Crystal, Symmetry, Theory, Remark, Mixing energy relative to Ag3Ge and Au3Ge in the P63/mmc structure [meV per atom]
orthorhombic AuAg5Ge2, Amm2, r2SCAN, doubtful: it includes the strain energy of another functional's geometry, -16.46